{"compound": "Mg5CaSb2As2", "space_group": "P-3m1, No. 164", "method": "r2SCAN+rVV10", "heat of formation [eV atom⁻¹]": -0.8}